First-principles data

According to r²SCAN, monoclinic Ca4IrCu in C2/c has a unit-cell edge length a of 9.243 Å, a b lattice parameter of 13.49 Å, a lattice constant c of 6.408 Å, a crystallographic density Dx of 4.127 g/cm³, an average nearest-neighbor distance of 2.926 Å and a lattice parameter β (conventional cell) of 123.1 degrees.
According to PET-OMat-S+D3(BJ) (machine-learned potential), K substituting for Sc (K_{Sc}) (site 1 of 2) in rhombohedral Y3ScO6 in R-3 (site fraction 1/4) has a substitution energy of 10.45 eV.
According to r2SCAN+rVV10, P substituting for S (P_{S}) (next to 1 Mn and 2 Ni) in a sheet of MnNiS4 (site fraction 1/24) (remark: doubtful: it includes the strain energy of another functional's geometry) has a substitution energy of 1.28 eV.
According to GGA-PBEsol, MnFe4Al3 in P4/mmm (remark: doubtful) has a net magnetization of 0.35 μB/atom.